DFT results

[MEAM (force field)] 2H-aluminum nitride, +1% biaxial strain in the (0001) plane: E_strain = 2.256 meV atom⁻¹, mean in-plane stress σ∥ (positive = tensile) = 3.380 GPa